DFT results

formula & space group & system & method & remark & result \\
\hline
Co2NiAg3 & P3m1 & +2% biaxial strain in the (0001) plane, other dimensions held & PBEsol & - & density of states within about 0.2 eV of the Fermi level 1.054 states/eV per atom; spin polarisation near the Fermi level -69.65 %; largest spin moment on one atom 1.810 μB; mean in-plane stress, positive in tension 6.777 GPa \\
C$_{2}$H$_{6}$Cd & P2$_{1}$/c & P = 1 GPa & rVV10 & - & calculated smallest direct gap 3.650 eV \\
Bi1 Ge1 Na1 Te3 & P3m1 & -1% uniaxial deformation along [0001] & rMGGAC & - & mean electron effective mass 0.26 m_e \\
Mg1 Mn2 O6 Si1 & R3 & - & r2SCAN & not the ground state & net magnetic moment 0.8 μB/atom \\
Cu2 Hf1 Te3 & C2/m & - & HSE06 & - & calculated smallest direct gap 0.915 eV \\
As4 Ca1 Ga2 Sr2 & C2/m & - & HSE06 & - & calculated smallest direct gap 0.454 eV \\
Al3 Fe2 & P$\bar{3}$m1 & - & PBEsol & not the ground state & lowest optical phonon at the zone centre (negative if imaginary) 125.7 cm⁻¹ \\
Ta6PdPt & Pm-3 & -0.8% uniaxial strain along [111] & BEEF-vdW & - & density of states within about 0.2 eV of the Fermi level 1.073 states/eV per atom; energy relative to the unstrained cell 0.695 meV/atom; uniaxial stress, positive in tension -1.548 GPa \\
HgBr3 & C2 & - & LDA & - & hole mass (harmonic mean over directions) 1.750 m_e \\
Co5 P2 Y2 & P4/mmm & - & PBEsol & - & formation energy -0.6 eV/atom \\
Au2SnP2 & P-3m1 & - & HSEsol & - & calculated band gap 0.0 eV \\
Fe3Ga & Pm-3n & - & PBEsol+DMFT & - & largest lasting moment of a d shell in the paramagnet 1.691 μB; largest instantaneous moment of a d shell 2.311 μB; mass enhancement of the quasiparticles 4.177 \\
FeIr4Ni2Pd & Pm & - & PBEsol+DMFT & - & calculated band gap 0.0 eV \\
magnesium boron nitride (Mg$_{3}$BN$_{3}$) & P4/mmm & - & WC & without LO-TO splitting & highest zone-center phonon frequency 1746 cm-1 \\
Ru8Si & I4/mmm & - & v2-sregTM & - & density of states within about 0.2 eV of the Fermi level 0.923 states/eV per atom \\
Ge2 Pd2 Pt1 Si1 Ti3 & Amm2 & +2% uniaxial deformation along [001] & PBEsol & - & volume 15 Å³/atom \\
AuCu3-type PuAl$_{3}$ & - & - & HSE06 & - & net magnetic moment 0.0 μB/atom \\
Ni7 Pt1 & Cmmm & biaxially strained by +0.8% in the (001) plane & PET-OMat-S (machine-learned potential) & - & volume 12 Å³/atom \\
Al4 Bi1 P1 Sb2 & I$\bar{4}$2m & - & HSE06 & doubtful: it includes the strain energy of another functional's geometry & formation energy -0.3 eV/atom \\
Ba1 Cu2 P2 Zn1 & P$\bar{3}$m1 & - & SevenNet-0 (machine-learned potential) & - & elastic constant C11 106.3 GPa; elastic constant C12 78.95 GPa; elastic constant C13 57.53 GPa; elastic constant C33 124.4 GPa; elastic constant C44 10.23 GPa \\
Eu4 In3 Mg1 & R$\bar{3}$m & constrained to the Ca$_{4}$MgIn$_{3}$ lattice & PBEsol & - & transverse speed of sound in a polycrystal 1.664 km/s; elastic Debye temperature 182.8 K \\
FeCuO3 & R-3 & - & PBEsol & - & lattice constant a 4.839 Å; lattice constant c 13.57 Å; density 6.060 g/cm³; mean distance to the nearest neighbour 1.858 Å \\
Al6 Si5 & R$\bar{3}$c & - & HSE06 & - & calculated band gap 1.0 eV \\
Cd1 Cl6 In1 K1 & P312 & constrained to the RbCdInCl$_{6}$ lattice & r2SCAN & - & elastic constant C33 10.89 GPa; elastic constant C44 4.91 GPa; Poisson's ratio (Hill average) 0.288; longitudinal speed of sound in a polycrystal 2.714 km/s; transverse speed of sound in a polycrystal 1.482 km/s; elastic Debye temperature 155.8 K \\